Calculated properties

Task: estimate the r2SCAN+rVV10 result for a top Al atom (originally bonded to 5 F) carrying 1 py (py = pyridine) on (11$\bar{2}$0)-oriented α-AlF$_3$ (1.39 nm² cell).
Answer: QTAIM charge of the Al atom 2.64 e, total ligand charge from Bader analysis 0.08 e, outward displacement Δz of the aluminum atom 0.19 Å, shortest bond distance from the Al atom to the surface 1.84 Å and number of remaining Al–surface bonds 4

Q: What does r2SCAN+rVV10 give for a top Al atom (originally bonded to 3 O) carrying 3 OCH3 (the surface has 3 H on its O atoms) on α-Al$_2$O$_3$ (0001), clean surface (1.37 nm² cell)?
A: The QTAIM charge of the Al atom is 2.59 e, the total ligand charge from Bader analysis is -2.60 e, the outward displacement Δz of the aluminum atom is 1.20 Å, the shortest bond distance from the Al atom to the surface is 1.98 Å and the number of remaining Al–surface bonds is 3.

Q: What does HSE06 hybrid DFT give for substitutional Al on the N site in the TiN(111)/m-HfO$_2$(001)/TiN(111) metal–insulator–metal stack (in the electrode's outer plane at interface 1, at a site bonded to 6 Ti, 6.3×10¹³ per cm²) (remark: one site in one model; the defect moves or rebonds away from this site)?
A: The aluminum Bader charge is 0.62 e.